First-principles data

We ran B2GP-PLYP-D3(BJ)//ωB97X-D3(BJ) on the negative-ion formation pathway Zn(NCO) + e⁻ → NCO⁻ + Zn in the gas phase (remark: not checked against measurements) and found that its E<sub>th</sub> (thermochemical, 0 K) is -1.52 eV.
We ran ωB97M-V//ωB97X-D3(BJ) on the gas-phase dissociative electron attachment e⁻ + NEtMe2 → NEtMe + CH3⁻ (parent molecule: ethyldimethylamine) (remark: not checked against measurements) and found that its E<sub>th</sub> (thermochemical, 0 K) is 3.18 eV.